First-principles data

Al(CH3CH(CH2)CH3) adsorbate on Al3Sc(111) with mixed Al/Sc termination by rev-vdW-DF2 → shortest bond from adsorbate Al to surface Al 2.58 angstrom, intra-adsorbate Al–C bond length 1.99 angstrom, longest C–C bond in the adsorbed species 1.54 angstrom
a single Cu adatom on bare NiSi(010), in the setting Pnma, whose b is the shortest axis, including any reaction with the surface by RPBE (remark: the same calculation in r2SCAN+rVV10 missed its lab check; it reacts with the surface, and a lower structure may well be missing; the thin slab distorts; the surface is metastable, as it has a lower form) → single-atom adsorption strength relative to the gas-phase atom (higher = more strongly bound) 3.20 eV
amorphous In-Zn-O with In:Zn = 5:1, O atom (bonded to 3 In and 1 Zn; 2.57 Å from the defect) at an O vacancy (charge +2; the missing O was bonded to 4 In and 1 Zn; nearest metals Zn at 2.2 Å, In at 2.5 Å, In at 2.6 Å, In at 2.7 Å and In at 2.8 Å) by LAK on r2SCAN geometries (remark: such values missed their lab check; a learned potential made the glass; the sign means little, as η is near 1) → C_Q(¹⁷O) 1.61 MHz
gaseous SeHPh, name: hydrido(phenyl)selenium by ωB97M-V//ωB97X-D3(BJ) (remark: not checked against measurements) → IP_vert 8.19 eV, first adiabatic ionization energy 8.10 eV
MoO(OH)Cl2 adspecies on the Si termination of tetragonal MoSi2(112) by rev-vdW-DF2 → longest intra-adsorbate Mo-O bond length 2.33 angstrom, intra-adsorbate O–H bond length 0.99 angstrom
O2_i molecule in a-In-Ga-Zn-O at an In:Ga:Zn atomic ratio of 1:3:6, site: beside a void, form at q = 0: triplet O2, metal bonds: none on either O, EC − EF = 0 eV, reference: O2(g) by DD-PBE0 (remark: a learned potential made the glass; not checked against measurements, and a related check on crystals missed; without dispersion; one site in one model; includes a lasting rearrangement of the glass) → E^f (q = -2) -2.30 eV
a free-standing (010) film of 6 cation layers cut from non-polar orthorhombic (Pbcn) Hf0.5Zr0.5O2, indexed on a 4.9 × 5.7 × 5.2 Å cell, Hf and Zr in alternate planes, with 2 H2O taken up on each face per 26 Å² cell by LDA on r2SCAN+rVV10 geometries (remark: not checked against measurements; it may have no barrier to the lower form; sensitive to the arrangement of H; only metastable) → absolute vacuum-level difference between the two surfaces 0.53 eV
CH3NC(ads) → CH2NC(ads) + H(ads) on the Ir(111) surface by harmonic transition-state theory on r2SCAN+rVV10//rev-vdW-DF2 (remark: the same calculation in rev-vdW-DF2 missed its lab check on barriers) → log₁₀ of the forward rate constant kf (s⁻¹) at 200 °C 4.7, log₁₀ of the forward rate constant kf (s⁻¹) at 300 °C 5.7, log₁₀ of the forward rate constant kf (s⁻¹) at 400 °C 6.4, base-10 logarithm of the per-site reverse rate constant in s⁻¹ at 300 °C and unit coverages 7.0